Within LDA, Sn_Ag (site 1 of 2) in Ag₃PSe₄ (Pmn2₁, no. 31) (1/12 substitution) is found to have a calculated occupied-unoccupied gap of 0.000 eV.
A (100) slab of ScPd₇Ge₂ (thickness ≈ 8 Å, indices referred to the ordered cell, Pt substituted for the outermost Pd) was studied in HSE06, where its electron work function equals 4.9 eV.
Sb_P (site 2 of 2) in In₅P₃S₃ (Pm, no. 6) (1/9 substitution) was studied in DD-r²SCANH, where its calculated largest energy gap near the Fermi level equals 1.790 eV and its calculated occupied-unoccupied gap equals 1.790 eV.
MgHgAs (P-1, no. 2) was studied in LDA, where its calculated band gap equals 0.0 eV.
Within PET-MAD-S 1.6 (machine-learned potential), RhZn₈ (I4/mmm, no. 139) (remark: doubtful: it relaxed to a cell whose proportions differ from the given one's by over 8%) is found to have a cell volume per atom of 14 Å^3/atom.
Within PBEsol, Hf_Al in monoclinic AlNbO₄ (1/6 substitution) is found to have an energy of substitution of 0.2 eV.
Within HSE06, V_Pt× (site 1 of 4) in TiPt₉Pd₂ (P4/mmm, no. 123) (24-atom supercell) is found to have a density of electronic states g(E) within roughly 0.4 eV on either side of the Fermi level of 0.770 states/eV per atom.
Within PBEsol, Y_Ni× in YNi₂GeP (I4mm, no. 107) (25-atom simulation cell, with respect to the elemental phases) is found to have a defect formation enthalpy ΔHf of 2.7 eV.